{"formula": "BeZn₃Te₄", "sg": "P-43m", "case": "Vac(Be) defect, growth conditions most conducive to defect formation", "xc": "r2SCAN+rVV10 with HSE06 band edges", "remark": "further charges may be stable", "formation energy with Fermi level at valence band top (charge -1) [eV]": 1.93, "formation energy with Fermi level at valence band top (charge -2) [eV]": 2.51}